Computed values

According to B3LYP-D4/C-PCM, the first transition state in the aqueous oxidation of the Ge-Ge bond of Ge(OGeH3)2(GeH3)-GeH3 (a cluster model of germanium under its native oxide) by H2O2 (3 further explicit waters, etchant at 1 mol/L, multistep oxidation; at this point: Ge-O forms and 2 H transfers) has a Ge(central)–Ge(leaving) bond length of 2.461 Å, a magnitude of the imaginary wavenumber of 774 cm^-1, a germanium–oxygen separation along the forming bond of 2.164 Å and an angle θ between the incipient bond and the bond to the leaving group (LG) of 84 deg.
According to B3LYP-D4/C-PCM, the first transition state in the aqueous cleavage of the Ge-Ge bond of GeH(GeH3)2-GeH3 (a cluster model of germanium) by HF with H3O⁺ (3 further explicit waters, etchant at 1 mol/L, its parts already together, dissociative path; at this point: Ge-Ge breaks and 2 H transfers) has a Ge(central)–Ge(leaving) bond length of 2.717 Å and a magnitude of the imaginary wavenumber of 1122 cm^-1.
According to B3LYP-D4/C-PCM, the second intermediate in the aqueous cleavage of the Ge-Ge bond of GeH2(OH)-GeH3 (a cluster model of germanium) by NH2O⁻ (3 further explicit waters, etchant at 1 mol/L, associative path; at this point: with the bond broken and a new group on the center) has a Ge(central)–Ge(leaving) bond length of 4.516 Å.
According to B3LYP-D4/C-PCM, the transition state in the aqueous oxidation of the Ge-Ge bond of Ge(SiH3)2(OH)-GeH3 (a cluster model of SiGe) by peracetic acid (3 further explicit waters, etchant at 1 mol/L, one-step oxidation; at this point: 2 Ge-O bonds form, Ge-Ge breaks, O-O breaks and H transfer) has a Ge(central)–Ge(leaving) bond length of 2.549 Å, a magnitude of the imaginary wavenumber of 486 cm^-1, a germanium–oxygen separation along the forming bond of 2.125 Å and an angle θ between the incipient bond and the bond to the leaving group (LG) of 63 deg.
According to B3LYP-D4/C-PCM, the third transition state in the aqueous cleavage of the Ge-Ge bond of Ge(GeH3)(OH)2-GeH3 (a cluster model of germanium) by HF2⁻ (3 further explicit waters, etchant at 1 mol/L, associative path; at this point: H transfer) has a Ge(central)–Ge(leaving) bond length of 4.589 Å and a magnitude of the imaginary wavenumber of 938 cm^-1.
At the B3LYP-D4/C-PCM level, the third transition state in the aqueous cleavage of the Ge-Ge bond of Ge(GeH3)(OH)2-GeH3 (a cluster model of germanium) by OH⁻ (6 further explicit waters, etchant at 1 mol/L, associative path; at this point: H transfer) shows a Ge(central)–Ge(leaving) bond length of 4.138 Å and a magnitude of the imaginary wavenumber of 1400 cm^-1.
According to B3LYP-D4/C-PCM, the intermediate in the aqueous cleavage of the Ge-Ge bond of Ge(OH)2-Ge on an edge of a ten-atom cage cut from germanium and capped with H, as on a (100) face (a cluster model of germanium) by water (3 further explicit waters, in pure water, direct path with no adduct; at this point: with the bond broken and a new group on the center) has a Ge(central)–Ge(leaving) bond length of 4.299 Å.